Calculated properties

r2SCAN gives La2TaNbO8 [P-1] (constrained to the Lu2TaNbO8 lattice) an electron band mass of 2.38 m₀.
PBEsol gives BaTa2Se2S4 [Cm] (remark: doubtful) an electron band mass of 1.06 m₀.
r2SCAN predicts that ScCa2TaO6 [Fm-3m] has an electron band mass of 0.56 m₀.
r2SCAN predicts that Na2CdSiSeS3 [Cmm2] has an electron band mass of 0.30 m₀.
SCAN gives SrMg3PbN4 [P-1] (P1 configuration, 27% heteroatomic pairs) an electron band mass of 0.17 m₀.
rev-vdW-DF2 gives Hf2TiSiO8 [P2/m] (remark: doubtful) an electron band mass of 1.34 m₀.
TASK gives Ba2CdS3 [P-3m1] an electron band mass of 0.48 m₀.
mBEEF gives Bi3NbO7 [C2221] an electron band mass of 0.66 m₀.
TASK predicts that Al6N5As [R3] ((0001) plane strained biaxially by -1%) has an electron band mass of 0.29 m₀.
MS0 predicts that LiBSe2 [I-42d] has an electron band mass of 0.41 m₀.
r²SCAN+D3(BJ) gives C16H4Cl4N4 [P-1] (remark: doubtful) an electron band mass of 4.12 m₀.
r2SCAN gives InGa4AlN6 [P3] an electron band mass of 0.19 m₀.